- amorphous phase of InGaZnO4, reaction In-O + H2O → In-OH + H-O of one molecule with one In-O bond, at one 2.13 Å bond picked for a low transition state, with the attacked In bonded to 5 O, and the leaving O to 1 Ga and 2 In at angles of 94° and 120° to the bond: rev-vdW-DF2 on r²SCAN+rVV10 geometries (remark: the same calculation in r2SCAN+rVV10 missed its lab check on reaction energies; a learned potential made the glass; other bonds change too; the search is unsure in glasses with a metal; the attacked bond doesn't fully break) overall reaction energy from the free gas molecule and guest-free glass to the product (negative if downhill) 0.23 eV
- non-crystalline SiO2 with 4.1 surface OH per nm², reaction O-H* + O-Hf(OH)3* → (O)2Hf(OH)2* + H2O (condensation; following O-H* + HfCl4 → O-HfCl3* + HCl and then O-HfCl3* + H2O → O-HfCl2(OH)* + HCl and then O-HfCl2(OH)* + H2O → O-HfCl(OH)2* + HCl and then O-HfCl(OH)2* + H2O → O-Hf(OH)3* + HCl; the grafted Hf is bonded to one O and one OH of the surface), 1.45 nm² cell: r²SCAN+rVV10 (remark: one patch of a glass that a learned potential made) transition-state interatomic distance of the H–O bond made in the reaction 1.17 angstrom, transition-state interatomic distance of the Hf–O bond made in the reaction 2.58 angstrom, d(O–H) at the TS (bond cleaved) 1.25 angstrom, d(Hf–O) at the TS (bond cleaved) 2.13 angstrom, lower bound on the imaginary frequency of the transition state 548 cm^-1
- zero-bias MIM junction of FE Hf0.5Zr0.5O2(001) (Pca2_1) with Mo(110) on both sides, 8 cation planes thick, ordered alloy, bcc Mo strained to fit the film, abrupt single-domain model, polarization counted from cubic fluorite, polarized from bottom to top, with one O vacancy between cation planes 1 and 2 from the bottom, on a site that is fourfold in the bulk, one per 79 Å², neutral cell, planes counted from the interface that the polarization points away from: r²SCAN+rVV10 (remark: not checked against measurements; the defect is spread over several sites) band shift due to the defect at cation plane 1, relative to EF 0.03 eV, band shift due to the defect at cation plane 2, relative to EF -0.23 eV, band shift due to the defect at cation plane 3, relative to EF -0.24 eV, band shift due to the defect at cation plane 4, relative to EF -0.17 eV, band shift due to the defect at cation plane 5, relative to EF -0.12 eV, band shift due to the defect at cation plane 6, relative to EF -0.08 eV
- amorphous HfO2 with 6.7 OH per nm², reaction O-H* + HfCp(NMe2)3 → O-Hf(C5H5)(NMe2)2* + HNMe2 (HfCp(NMe2)3 = (cyclopentadienyl)tris(dimethylamido)hafnium) at a full inhibitor layer of aniline (bound by aniline + OH* → C6H6N* + H2O; 4.2 per nm²), less one molecule per cell,, 1.19 nm² cell, gas at 10 Pa: transition-state theory on r²SCAN+rVV10 (remark: not checked against measurements; a surface atom is drawn up, over an unknown barrier; an unconfirmed saddle; one patch of a glass that a learned potential made; with estimated vibrations) Arrhenius activation energy of the surface reaction starting from the adsorbed state at 250 °C 1.61 eV, log10(A / s⁻¹) for the reaction from the adsorbed state at 250 °C 10.3, log10[k(250 °C)/s⁻¹] for the adsorbed precursor state reacting -5.3, base-10 logarithm of the reverse rate coefficient in s⁻¹ at 250 °C 11.3, base-10 logarithm of the reactive sticking coefficient, 250 °C -17.6
- atomic Br adsorbed on N-terminated ε-TaN(10-11): r²SCAN+rVV10//rev-vdW-DF2 (remark: the same calculation in rev-vdW-DF2 missed its lab check) energy of adsorption (negative = exothermic) -4.51 eV, formation energy with HBr(g) and H2(g) as reference states -2.82 eV
- one H trapped in an O vacancy in amorphous Ga2O3, mean over sites, Fermi level at the conduction band minimum, against ½O2 and ½H2: DD-PBE0 (remark: a learned potential made the glass; not checked against measurements) formation energy of the defect in the +1 charge state 4.85 eV, formation energy of the defect in the -1 charge state 3.88 eV
- Si(100)-(2×1):H with one H per dimer atom, reaction [C4H10O3P]* + Ru(tmm)(CO)3 → [C4H10O3P]Ru(tmm)(CO)2* + CO (Ru(tmm)(CO)3 = tricarbonyl(trimethylenemethane)ruthenium) at a full inhibitor layer of butylphosphonic acid (bound by BuPO3H2 + H* → PC4H10O3* + H2; 5.1 per nm²), 1.18 nm² cell, gas at 10 Pa: transition-state theory on optB88-vdW//r²SCAN+rVV10 (remark: not checked against measurements; from a constrained structure, not a true saddle; with estimated vibrations) log10[k(250 °C)/s⁻¹] for the adsorbed precursor state reacting -43.9
- gaseous 2-C5F8, name: octafluoro-2-pentyne: PBE0-D3(BJ)//ωB97X-D3(BJ) (remark: this method's mean absolute error is over its lab check's limit) adiabatic EA 1.12 eV
- a free-standing (001) film of 2 cation layers cut from monoclinic (P21/c) ZrO2, bare: HSE06 on r²SCAN+rVV10 geometries (remark: not checked against measurements; it may have no barrier to the lower form; only metastable; the k-mesh can miss a band edge) electron affinity from the bulk CBM, averaged over both surfaces 2.73 eV
- halite-structured GaN with a cation-site Zn occupancy of 4.17% and an anion-site O occupancy of 4.17%, stress-free, one quasi-random Ga46Zn2N46O2 cell: LDA (remark: not checked against measurements) cell parameter a 4.186 angstrom
- InGaZnO4 (R3m) with [Zr_Zn] = 7.7×10²⁰ cm⁻³ (6.25% of all Zn sites), crystal with Ga and Zn in separate layers, periodic array of neutral dopants, at the undoped r2SCAN lattice, no spin-orbit coupling: TASK on r²SCAN geometries (remark: the same calculation in HSE06 missed its lab check) m*_opt ∥ c (undoped host, rigid bands, same n) 0.655 m₀, optical effective mass for E ⊥ c (pure host, rigid bands, equal electron count) 0.456 m₀
- Re at the Σ11 (332)[1-10] symmetric tilt grain boundary in bcc Mo, one solute atom per 0.93 nm²: RPBE (remark: only its sign in r2SCAN was checked against measurements) ΔW_sep per solute atom (Rice-Wang), as-cleaved solute site, negative for embrittlement 0.65 eV